DFT results

HSE06+D3(BJ) gives a Se vacancy with added F near the interface of amorphous Al2O3 on monolayer WSe2 (1.6 Å into the monolayer WSe2 from interface 1) (remark: one site in one model; one charge is only metastable; this method missed its lab check) a transition level above valence band of monolayer WSe2 (-2/-3) of 2.04 eV.